tetragonal YTaO4 [No. 119], (100) face, 4.0 Å thick film; DFT (PBE); CBM depth below vacuum: 2.64 eV
rhombohedral GeTe, (11-20) face, 4.2 Å thick film; DFT (LDA); CBM depth below vacuum: 4.06 eV; vs experiment: GeTe (R3m): electron affinity 4.2 eV (2e+20 carriers per cm³, from Al-Al2O3-GeTe junction, tunnelling)
Janus SnSSe, two-dimensional crystal, 2-layer stack; PBE+D3(BJ) (remark: doubtful); CBM depth below vacuum: 5.54 eV
BiInS3, germanium-on-indium substitution in a sheet, sublattice concentration 1/7; DFT (PBEsol) (remark: doubtful); CBM depth below vacuum: 5.32 eV
trigonal MgZnO2 [No. 156], (11-20) face, 9.9 Å thick film; PBE+D3(BJ); CBM depth below vacuum: 3.66 eV
InN, (11-20)-oriented slab, approximately 7 Å thick, with Al on the outermost In sites; RPBE; CBM depth below vacuum: 4.24 eV
tetragonal Pb2SnTiO6 [No. 87], (100) face, 5.7 Å thick film; DFT (PBE); CBM depth below vacuum: 2.06 eV
ZnO [F-43m], (110) surface, 11.3 Å film; DFT (PBEsol); CBM depth below vacuum: 4.97 eV; vs experiment: ZnO (wurtzite, P63mc): electron affinity 4.35 eV
zinc-blende SiGe [F-43m], (110) surface, 9.8 Å film, hydrogen-capped; DFT (PBEsol); CBM depth below vacuum: 3.51 eV
InTe, two-dimensional crystal; RPBE; CBM depth below vacuum: 3.39 eV
Sr3P4 [Fdd2], (010) surface, 12.9 Å film; DFT (r2SCAN); CBM depth below vacuum: 2.20 eV
wurtzite AlN, (11-20) face, 4.7 Å thick film; DFT (PBEsol); CBM depth below vacuum: 3.37 eV; vs experiment: AlN (P63mc): electron affinity 1.9 eV
hexagonal GaTe [P63/mmc], sheet, 3 layers; PBE+D3(BJ); CBM depth below vacuum: 4.17 eV
rhombohedral LuGaO3 [No. 161], (11-20) face, 10.8 Å thick film; DFT (PBE); CBM depth below vacuum: 3.94 eV
Al5GaSe6, two-dimensional crystal; PBE0@PBE (remark: doubtful); CBM depth below vacuum: 3.16 eV
trigonal ZnGeN2 [No. 156], (11-20) face, 6.4 Å thick film; DFT (PBE); CBM depth below vacuum: 4.85 eV
scheelite-type ZrGeO4, (001) face, 5.3 Å thick film; MS2; CBM depth below vacuum: 3.49 eV
CuPt-ordered InGaP2 [R3m], (11-20) surface, 4.0 Å film; HSE06@PBE; CBM depth below vacuum: 3.40 eV
cubic HfOS [No. 198], (001) face, 5.7 Å thick film; DFT (PBEsol); CBM depth below vacuum: 3.23 eV
alpha-CdSO4 [Pmn21], (100) surface, 13.2 Å film; DFT (PBE); CBM depth below vacuum: 4.86 eV
SrLi4CTe [R3m], (11-20) surface, 8.5 Å film; hybrid DFT (HSE06) (remark: doubtful: the cells may differ in a second way, such as a distortion that only some of them made, so their differences needn't come from the stated change); CBM depth below vacuum: 2.49 eV
tetragonal BeZnSnGeP4 [No. 82], (100) face, 13.5 Å thick film; DFT (r2SCAN); CBM depth below vacuum: 4.92 eV
InGaSSe [R3m], sheet, 2 layers; PBE+D3(BJ); CBM depth below vacuum: 4.66 eV
trigonal InGaAs2 [No. 156], (11-20) face, 8.3 Å thick film; DFT (r2SCAN); CBM depth below vacuum: 3.81 eV